Formula & Symmetry & Case & Method & Work function Φ [eV] \\
\hline
OsBeSi (001) surface & No. 62 & - & r²SCAN & 4.2 \\
Fe3Si & Pm-3n & (100) surface & r²SCAN & 3.9 \\
LaHg$_2$ (11$\bar{2}$2) surface & No. 191 & - & r²SCAN & 3.3 \\
Ca$_2$VMoN$_4$ (10$\bar{1}$0) surface & No. 194 & - & r²SCAN & 2.7 \\
Mn$_2$Pt$_2$AlSi (101) surface & No. 11 & - & r²SCAN & 4.5 \\
Fe$_2$AlB$_2$ MAB phase (041) surface & - & - & r²SCAN & 4.7 \\
CoAl2 & Fm-3m & (311) surface, no spin & r²SCAN & 4.3 \\
Ti7Ni4SiB12 & Pmmm & (001) surface, no spin & r²SCAN & 5.3 \\
VMn$_4$B$_3$ (310) surface & No. 140 & - & r²SCAN & 4.1 \\
FeCo$_2$Zn (210) surface & No. 225 & - & r²SCAN & 4.3 \\
Pt$_2$Al$_3$Si (011) surface & No. 51 & - & r²SCAN & 4.5 \\
Ti$_4$MnGaAl$_2$ (101) surface & No. 123 & - & r²SCAN & 4.1 \\
Cr$_5$S$_8$ (11$\bar{1}$) surface & No. 12 & - & r²SCAN & 5.7 \\
MnFe$_2$B (201) surface & No. 62 & - & PBEsol & 4.7 \\
Cr$_2$Ru$_3$Al (10$\bar{1}$1) surface & No. 164 & - & r²SCAN & 4.2 \\
TaCuSi (210) surface & No. 62 & - & r²SCAN & 4.7 \\
Mn$_4$CoGa (001) surface & No. 131 & - & r²SCAN & 3.7 \\
FeNiSi (100) surface & No. 62 & - & r²SCAN & 4.2 \\
Co$_3$Si (0001) surface & No. 194 & - & r²SCAN & 5.0 \\
MnGaAl$_2$As$_4$ (102) surface & No. 121 & - & r²SCAN & 5.2 \\
Mn$_2$FeOs (212) surface & No. 123 & - & r²SCAN & 4.3 \\
LiFeCo$_2$ (001) surface & No. 123 & another cut & r²SCAN & 3.0 \\
BaIn2Ge6As2 & P-3m1 & (0001) surface & r²SCAN & 1.4 \\
NiPd6Sb & P4/nmm & (100) surface & r²SCAN & 4.8 \\